Calculated properties

Q: What does DFT (r2SCAN) give for Ni₃Y₂ [Fdd2]?
A: The ρλ product along the least favorable axis is 38.3 ×10⁻¹⁶ Ω m².

Task: estimate the DFT (r2SCAN) result for AuGa₃La₂ [Pmm2].
Answer: ρλ product along the least favorable axis 27.2 ×10⁻¹⁶ Ω m²

Task: estimate the r²SCAN+U result for CuIrO₆Te [C2/c].
Answer: ρλ product along the least favorable axis 103 ×10⁻¹⁶ Ω m² and transport spin polarisation -100 %

Task: estimate the DFT (r2SCAN) result for Al₂Au₆Zr [P3̄m1].
Answer: ρλ product along the least favorable axis 23.1 ×10⁻¹⁶ Ω m²

Task: estimate the DFT (r2SCAN) result for SSc₂Y [R3m].
Answer: ρλ product along the least favorable axis 55.5 ×10⁻¹⁶ Ω m² and transport spin polarisation 51 %

Q: What does DFT (r2SCAN) give for Ag₄In₂Y₃ [C2/m]?
A: The ρλ product along the least favorable axis is 25.2 ×10⁻¹⁶ Ω m².

Q: What does DFT (r2SCAN) give for InRh₂Zn [P4/mmm]?
A: The ρλ product along the least favorable axis is 15.8 ×10⁻¹⁶ Ω m².

Q: What does DFT (r2SCAN) give for Ti8CoCu3 [P4/mmm]?
A: The ρλ product along the least favorable axis is 62.1 ×10⁻¹⁶ Ω m².

Q: What does DFT (r2SCAN) give for AuIrZn₂ [Cmmm]?
A: The ρλ product along the least favorable axis is 22.8 ×10⁻¹⁶ Ω m².

Q: What does DFT (r2SCAN) give for Hf2Zr7 [P-62m]?
A: The ρλ product along the least favorable axis is 21.6 ×10⁻¹⁶ Ω m².

Q: What does DFT (r2SCAN) give for B₂Co₃Nb [P6/mmm]?
A: The ρλ product along the least favorable axis is 22.3 ×10⁻¹⁶ Ω m².

Q: What does r²SCAN+rVV10 give for Ba6As2PO [P21/c]?
A: The ρλ product along the least favorable axis is 251 ×10⁻¹⁶ Ω m² and the transport spin polarisation is 79 %.